Computed values

Q: What does DFT (LDA) give for CuVO3 in Im-3 (+1.6% biaxial strain in the (111) plane)?
A: The mean density of states in a window of roughly ±0.4 eV centred on E<sub>F</sub> is 0.560 states/eV per atom.

Task: estimate the DFT (LDA) result for CV2 in Pbcn (+2% uniaxial strain along [100]).
Answer: mean density of states in a window of roughly ±0.4 eV centred on E<sub>F</sub> 0.698 states/eV per atom

Task: estimate the DFT-HSE06 result for Zr4HfWN6 in C2/m.
Answer: mean density of states in a window of roughly ±0.4 eV centred on E<sub>F</sub> 0.231 states/eV per atom

Task: estimate the DFT-r2SCAN result for tetragonal manganese mercury oxide Mn<sub>4</sub>HgO<sub>5</sub> in I4/m, tetragonal (FM).
Answer: mean density of states in a window of roughly ±0.4 eV centred on E<sub>F</sub> 0.252 states/eV per atom, degree of spin polarisation around E<sub>F</sub> 79.57 % and maximum local spin moment 4.440 μ_B

Task: estimate the DFT-PBEsol result for Y2ScNi9 in R-3m (at 1.5 GPa).
Answer: mean density of states in a window of roughly ±0.4 eV centred on E<sub>F</sub> 0.989 states/eV per atom, degree of spin polarisation around E<sub>F</sub> -3.88 % and maximum local spin moment 0.058 μ_B

Task: estimate the optB88-vdW result for Sr3Pd3Ga2Sn in Cm.
Answer: mean density of states in a window of roughly ±0.4 eV centred on E<sub>F</sub> 0.459 states/eV per atom

Q: What does r2SCAN+D3(BJ)-ATM give for hexagonal Pt<sub>7</sub>Ge<sub>3</sub>Si in P-6m2, hexagonal?
A: The mean density of states in a window of roughly ±0.4 eV centred on E<sub>F</sub> is 0.328 states/eV per atom.

Task: estimate the DFT-PBEsol result for hexagonal zirconium germanide Zr<sub>5</sub>Ge<sub>3</sub> in P6<sub>3</sub>/mcm, hexagonal (ε<sub>biax</sub> = -1% in the (0001) plane).
Answer: mean density of states in a window of roughly ±0.4 eV centred on E<sub>F</sub> 0.542 states/eV per atom, total energy per atom referenced to zero strain 4.304 meV per atom and average in-plane stress (tensile positive) -3.485 GPa

Task: estimate the DFT-HSE06 result for tetragonal plutonium palladium silicide PuPd<sub>2</sub>Si<sub>2</sub> in I4/mmm, tetragonal ((110) in-plane biaxial strain of +2.4%, no out-of-plane cell relaxation).
Answer: mean density of states in a window of roughly ±0.4 eV centred on E<sub>F</sub> 0.491 states/eV per atom

Task: estimate the HSE06+D3(BJ) result for trigonal InSb<sub>4</sub>Te<sub>7</sub> in P-3m1, trigonal.
Answer: mean density of states in a window of roughly ±0.4 eV centred on E<sub>F</sub> 0.202 states/eV per atom

Task: estimate the SOGGA result for Mo2Ta2S5Te3 in P3m1 (remark: doubtful).
Answer: mean density of states in a window of roughly ±0.4 eV centred on E<sub>F</sub> 0.438 states/eV per atom and degree of spin polarisation around E<sub>F</sub> -1.52 %

Task: estimate the DFT-PBEsol result for orthorhombic MnPd<sub>3</sub>Ag<sub>4</sub> intermetallic in Immm, orthorhombic (FM).
Answer: mean density of states in a window of roughly ±0.4 eV centred on E<sub>F</sub> 0.344 states/eV per atom, degree of spin polarisation around E<sub>F</sub> -18.08 % and maximum local spin moment 3.942 μ_B